## GaBa (11-20) surface in #194, 16.8 Å thick film
HSE06 results
WF: 2.64 eV

## Mg3Y3PtSi2 in P-62m, (10-10) surface, 12.4 Å film
PBEsol results
WF: 2.98 eV

## NbZr2 (001) surface in #129, 11.3 Å thick film
optPBE-vdW results
WF: 3.55 eV

## Ir2Hf2Ca (100) surface in #139, 4.4 Å thick film
EV93 results
WF: 2.83 eV

## InHfSc2 (110) surface in #123, 4.6 Å thick film
PBEsol results
WF: 3.76 eV

## CuMgBaAs2 (100) surface in #119, 4.2 Å thick film
r²SCAN results
WF: 3.98 eV

## Mo4V (100) surface in #12, 6.3 Å thick film
r2SCAN+SOC results
WF: 4.07 eV

## Cu2Pt (001) surface in #141, 16.7 Å thick film
HSE12s results
WF: 5.23 eV

## Al4PtRh3 (110) surface in #123, 4.1 Å thick film
r²SCAN results
WF: 4.83 eV

## Sr2AlO4 in I4/mmm, (100) surface, 9.4 Å film
r²SCAN results
WF: 5.01 eV

## Fe2CoNi3 in P-3m1, (10-10) surface, 4.3 Å film
r2SCAN+SOC results
WF: 4.58 eV

## V3C2 (010) surface in #63, 18.6 Å thick film
HSE06 results
WF: 4.71 eV